the InF3 + GeH4 → InHF2 + GeH3F TS (ligand exchange, gas phase) (along the singlet reaction coordinate) was studied in ωB97X-D3(BJ), where its breaking In–F bond length equals 2.09 Å, its Mayer bond order (MBO) of the In–F bond being broken equals 0.42, its breaking Ge–H bond length equals 1.87 Å, its Mayer bond order (MBO) of the Ge–H bond being broken equals 0.40, its forming In–H bond length equals 1.81 Å and its Mayer's bond order for the nascent indium-hydrogen bond equals 0.54.